DFT results

- TaB [Cmcm]: PBEsol (remark: doubtful) average band velocity magnitude at E_F 6.173 10⁵ m/s
- cubic ScZrRuIr [F-43m]: PBEsol (remark: doubtful) average band velocity magnitude at E_F 3.566 10⁵ m/s
- tetragonal Ba3Ca [P4/mmm]: optB88-vdW (remark: doubtful) average band velocity magnitude at E_F 2.000 10⁵ m/s
- tetragonal AuAgIn [I4mm]: HSE06 (remark: doubtful) average band velocity magnitude at E_F 15.46 10⁵ m/s
- L10 AuCu [P4/mmm]: r2SCAN (remark: doubtful) average band velocity magnitude at E_F 9.868 10⁵ m/s
- tetragonal ScZrInGa [P4mm]: PBEsol (remark: doubtful) average band velocity magnitude at E_F 2.535 10⁵ m/s
- rhombohedral La2PtSe [R-3m]: HSE06 (remark: doubtful) average band velocity magnitude at E_F 3.399 10⁵ m/s
- trigonal AsTe2 [P-3m1]: HSE06 (remark: doubtful) average band velocity magnitude at E_F 10.41 10⁵ m/s